When cubic CsSrCl3 (Pm-3m) is calculated with hybrid DFT (HSE06), the calculated band gap is 6.34 eV.
We ran r²SCAN+rVV10 on the (112) surface plane of tetragonal KHF2 and found that its surface energy is 0.33 J/m2.
We ran PBEsol on InAs: InAs with 4 As added, in charge state +1, structure 283eaa and found that its energy from the start is 1.81 eV.
When orthorhombic RhOF (Pna21) is calculated with DFT (r2SCAN), the bulk modulus is 178 GPa.
When monoclinic BiHgO2Cl (C2/c) is calculated with r²SCAN+rVV10, the volume is 19.2 Å³/atom.
When HfO2: monoclinic HfO2 with 1 C, 1 F and 3 H added, and 1 O removed, structure 5e6587 is calculated with PBEsol, the energy from the start is -2.25 eV.
When 4H-BAs (thickness 20 µm, doping 3.7e15 cm⁻³) is calculated with DFT (PBEsol), the energy above the binaries is 2.0 meV per atom.
We ran LDA on Zr impurity in Al at 520 °C and +1 GPa (remark: positive pressure is hydrostatic tension) and found that its exchange barrier is 1.08 eV, its attempt frequency is 5.35 THz, its activation energy of the solute's diffusion is 1.83 eV and its log10 of the solute's D in cm²/s is -13.24.
When Si: silicon with 1 B added and 3 Si removed, structure e1d10b is calculated with PBEsol, the energy from the start is -1.57 eV.
When tetragonal SrNdAlO4 (I4mm) is calculated with DFT (r2SCAN), the formation energy is -3.44 eV/atom.
We ran r²SCAN+rVV10 on the (100) surface plane of orthorhombic FeTe2 (without spin polarization) and found that its work function is 5.01 eV.
We ran DFT (PBE) on tetragonal Ni2Ir3Pt2Be2 (I4/mmm) and found that its largest atomic moment is 0.65 μB, its magnetisation is 0.00 T, its size of the spin polarisation at Fermi level is 0.0 % and its lead of parallel spins over the best other order is -15 meV per magnetic atom.